First-principles data

1. C9H3Cl2NO2S (C2/c, no. 15): HSE12 calculated E_g (direct) 4.050 eV